| compound | symmetry | functional | modulus of the hydrogen nuclear quadrupole coupling e²Qq/h [MHz] | highest H NQR frequency [MHz] | Vzz(S) [×10²¹ V/m²] | quadrupole asymmetry parameter for sulfur | modulus of the sulfur nuclear quadrupole coupling e²Qq/h [MHz] | highest S NQR frequency [MHz] |
|---|---|---|---|---|---|---|---|---|
| Hg2Co2O2(SO4)2·H2O | Pbcm | r²SCAN+U | 0.200 | 0.155 | -1.18 | 0.92 | 1.97 | 1.12 |